Calculated properties

| Compound | System | Theory | Remark | Energy at the top of the minimum-energy path relative to the unreacted neutral site and isolated H₂O [eV] |
|---|---|---|---|---|
| a regular Si-N bond near the interface of nitrided SiO2 on the polar faces of 4H-SiC | 1.2 Å into the 4H-SiC from interface 2, the C face, (000-1), of 4H-SiC against nitrided SiO2, total charge 0, reaction: among the atoms of Si-N + H2O, a step that breaks O-H and forms N-H and Si-O | r2SCAN+rVV10 | one path at one site in one model; a more direct path may be much lower; not checked against measurements | 1.13 |